{"formula": "SrMgPI", "sg": "P3m1, no. 156", "case": "Rb on the Sr site (RbSr)", "xc": "r²SCAN, against HSE06's band edges", "defect's acceptor level, above the valence-band top [eV]": 0.66, "defect's deepest level, from the nearer band edge [eV]": 0.66, "peak energy of the acceptor's emission [eV]": 1.73, "defect's classical barrier to capture [eV]": 1.63}
{"formula": "Mg₉W₁₂(OH)₂S₂₄Cl₁₆", "sg": "P3, no. 143", "case": "N on the S site (NS)", "xc": "r²SCAN+rVV10, against HSE06's band edges", "defect's acceptor level, above the valence-band top [eV]": 0.77, "defect's deepest level, from the nearer band edge [eV]": 0.77, "peak of the defect's emission [eV]": 1.59, "defect's classical barrier to capture [eV]": 8.61}